formula & space group & method & formation energy per atom [eV per atom] & expt. \\
\hline
MgScZrN3 & R3m & r²SCAN & -1.73 & - \\
U$_{2}$OsGa$_{3}$ & P6$_{3}$/mmc, no. 194 & r²SCAN & -0.39 & - \\
GeTeSe$_{4}$ & P1, no. 1 & r2SCAN+rVV10 & -0.13 & - \\
CoGeS$_{4}$ & P1, no. 1 & r2SCAN+rVV10 & -0.32 & - \\
Mg$_{2}$Si$_{2}$Te$_{3}$ & R-3m, no. 166 & optB86b-vdW & -0.42 & - \\
Mg$_{2}$NiP$_{2}$ & C2/m, no. 12 & r2SCAN+rVV10 & -0.56 & - \\
Na2BeO2 & Fmmm & r²SCAN & -1.92 & - \\
Mn$_{4}$Ni$_{3}$CuAs$_{4}$ & P-43m, no. 215 & r²SCAN & -0.36 & - \\
hexagonal LiIO$_{3}$ & - & r²SCAN & -1.00 & formation enthalpy -120.31 kcal/mol (298 K) \\
Cu2Hg2SiSe5 & C2 & r2SCAN+rVV10 & -0.31 & - \\
V2SiO6 & Pnma & r2SCAN+U & -2.66 & - \\
Lu3GaC & Pm-3m & r²SCAN & -0.64 & - \\